clean GaN(10-10), surface Ga atom (bonded to H and 3 N; 0.2 Å above the adsorbate-free surface's top heavy atom) beside reacted SiH4 (split into SiH3 (on N) and H (on Ga)), at a coverage of 1.01/nm²
functional: r2SCAN on r2SCAN+rVV10 geometries
remark: other products may be lower
ground-state partial charge on Ga from Bader analysis: 1.46 e
q_Bader(Ga) with the core hole (hole charge included): 1.78 e